An H atom (of a hydroxyl; nearest O at 0.974 and 2.02 Å; its O has In at 2.23 Å (which has 6 O), In at 2.30 Å (6 O), In at 2.48 Å (6 O)) at interstitial H (charge +1; as a hydroxyl; nearest metals In at 2.6 Å, Zn at 2.7 Å, In at 2.8 Å, In at 2.8 Å and Ga at 2.9 Å) in amorphous 5:1:6 indium-gallium-zinc oxide was studied in HSE06 on r²SCAN geometries (remark: such values missed their lab check, which had only other elements; a learned potential made the glass), where its quadrupole coupling C_Q of ²H equals 0.273 MHz and its field-gradient asymmetry η equals 0.02.